First-principles data

amorphous InGaZnO4 (cooled at 3 K/ps), O atom (bonded to 1 In, 1 Ga and 1 Zn; 2.83 Å from the defect) at an O vacancy holding one H (charge -1; as H on metal; the missing O was bonded to 1 Ga and 2 Zn; nearest metals Ga at 1.8 Å, Zn at 2.0 Å, Zn at 2.7 Å, Ga at 3.0 Å and Ga at 3.3 Å) by LAK on r²SCAN geometries (remark: such values missed their lab check; a learned potential made the glass; metals trap two of the electrons, and in HSE06 such forms are almost never as stable as charge +1; includes a lasting rearrangement of the glass) → C_Q(¹⁷O) 4.23 MHz
amorphous mixed oxide of indium, gallium and zinc in the atomic proportions 2:2:1, O atom (bonded to 2 In and 2 Ga at 1.86 to 2.23 Å), melt-quench model no. 7, without defects by LAK on r²SCAN geometries (remark: such values missed their lab check; a learned potential made the glass) → C_Q(¹⁷O) -2.26 MHz